According to r²SCAN, the point defect La_Ca in CaPtSiGe₂ (I4mm) (doped with 10% lanthanum) has a mean distance from the doped site to its 18 nearest neighbours of 3.378 Å and a change in volume per atom of 0.284 %.

At the r²SCAN level, the (001) face of AuCu (I4₁/amd) (12.0 Å thick film) shows a surface energy of 1.3 J/m².

At the r²SCAN level, the point defect Sn_Ge in GeCu₂O₄ (C2/c) (1 in every 4 substituted) shows a calculated widest gap near the Fermi level of 0.900 eV and a calculated gap between filled and empty levels of 0.900 eV.

According to HSE06, the point defect Hf_Ti (site 2 of 2) in Al₄Ti₃C₆ (R3̄m) (1 in every 12 substituted) has a density of states within about 0.4 eV of the Fermi level of 0.108 states/eV per atom.

At the HSE06 level, a neutral Ti vacancy (site 2 of 4) in Ti3NbC2N2 (Pm) (32-atom cell) shows a density of states within about 0.4 eV of the Fermi level of 0.229 states/eV per atom.

At the EAM (force field) level, the (100) face of Co₅Pt₄Ni₄ (I4/m) (9.2 Å thick film) shows a surface energy of 2.8 J/m².

At the GGA-PBEsol level, Hf₂AlSi₂ (Immm) shows a formation energy of -0.7 eV per atom.

At the OFR2 level, AgCuSn (F4̄3m) shows a density of states within about 0.2 eV of the Fermi level of 0.362 states/eV per atom and a mean Fermi velocity of 11.47 10⁵ m/s.

According to r²SCAN+rVV10, the point defect Pd_Co in ScZrRuCo (F4̄3m) (1 in every 8 substituted) has a density of states within about 0.4 eV of the Fermi level of 0.393 states/eV per atom, a spin polarisation near the Fermi level of 19.48 %, a net spin moment of the cell of 4.057 μB and a largest spin moment on one atom of 1.332 μB.

According to GGA-PBEsol, a neutral Ru vacancy in ScRuFe2C (P4/mmm) (30-atom cell) has a density of states within about 0.4 eV of the Fermi level of 0.967 states/eV per atom, a spin polarisation near the Fermi level of -37.09 %, a net spin moment of the cell of 8.312 μB and a largest spin moment on one atom of 0.971 μB.

At the r²SCAN level, the (101) face of La₄YGa₅ (P4/mmm) (10.8 Å thick film) shows a work function of 3.2 eV.

At the PBEsol+DMFT level, BaMnCO₃F₂ (P6₃/m) shows a largest lasting moment of a d shell in the paramagnet of 4.880 μB and a largest instantaneous moment of a d shell of 4.891 μB.

At the r²SCAN+SOC level, the point defect Au_Zn[0] in Mg₂Sc₂Au₃Zn (P4̄m2) (32-atom supercell, referenced to the pure elements) (remark: doubtful: it includes the strain energy of another functional's geometry) shows a formation energy of -0.9 eV.

At the GGA-PBEsol level, the point defect Fᵢ[0] in Cu₆CrO₈ (Fm3̄m) (cell size N_atoms = 30) shows a largest shift of a host atom of 0.100 Å.

According to GGA-PBEsol, the (101) surface of VW4Si3 (I4/mcm) (4.3 Å film) has a surface energy of 2.5 J/m².

At the HSE06 level, a (100) film of CaMgPd (about 14 Å thick) shows a work function of 3.7 eV.

At the GGA-PBEsol level, the (010) face of Ru₅Pt₂ (Immm) (5.7 Å thick film) shows a work function of 5.1 eV.

According to HSEsol, the (100) surface of Rb2RuCl5Br (I4mm) (7.0 Å film) has an ionization energy of 7.0 eV.

At the r²SCAN level, Y substituting for Ba in BaZrO3 (I4/mcm) (1 in 8) shows a lattice constant a of 5.919 Å, a lattice constant c of 8.424 Å and a change in volume per atom of -0.740 %.

According to GGA-PBEsol, the (110) face of ordered PdIn₀.₇₅Al₀.₂₅ (P4/mmm) (11.1 Å thick film) has a surface energy of 1.0 J/m².

According to GGA-PBEsol, the point defect Inᵢ[0] in InMnTiS₃ (Cmcm) (cell size N_atoms = 36) (remark: not the ground state) has a largest shift of a host atom of 2.324 Å.

According to r²SCAN, the (101) face of Sr₅AgZn₄ (P4/mmm) (7.5 Å thick film) has a density of states within about 0.2 eV of the Fermi level of 0.791 states/eV per atom.

At the HSE06 level, the point defect Y_Pd in PdIn (Pm3̄m) (1 in every 16 substituted) shows a density of states within about 0.4 eV of the Fermi level of 0.335 states/eV per atom.

At the r²SCAN level, the point defect Sn_Al in H₆AlO₄I (C2/c) (1 in every 4 substituted) shows a net spin moment of the cell of 1 μB and a largest spin moment on one atom of 0.239 μB.